hexagonal NbTaC2 (P-6m2, no. 187)
functional: MACE-MPA-0 (machine-learned potential)
shear modulus (Hill average): 82.27 GPa
Young's modulus (Hill average): 226.4 GPa
elastic constant C11: 447.5 GPa
elastic constant C12: 221.9 GPa
elastic constant C13: 202.0 GPa
elastic constant C33: 604.0 GPa